Simulation summary

Mo2S2SeTe (Cm), 2D slab, 1 layer
functional: PET-OMat-S+D3(BJ) (machine-learned potential)
cleaving energy: 0.58 J/m2

Sb4Ga2Se6Te3 (Cm), 2D slab, 2 layers
functional: PBE+D3(BJ)
cleaving energy: 0.45 J/m2

ordered SnS0.5Se0.5 (Pmc21), 2D slab, 1 layer
functional: LDA
cleaving energy: 0.48 J/m2

SnPtS4 (C2/m), 2D slab, 2 layers
functional: PBE+D3(BJ)
cleaving energy: 0.40 J/m2

Sb2Se3 (Pnma), sheet, 1 layer
functional: PBE+D3(BJ)
cleaving energy: 0.54 J/m2

ordered In0.5Ga0.5Se (P63mc), 2D slab, 1 layer
functional: PET-OMat-S+D3(BJ) (machine-learned potential)
cleaving energy: 0.30 J/m2

2H-GaS, 2D slab, 3 layers
functional: PET-OMAD-S+D3(BJ) (machine-learned potential)
cleaving energy: 0.46 J/m2

InGaSSe (R3m), 2D slab, 3 layers
functional: LDA
cleaving energy: 0.19 J/m2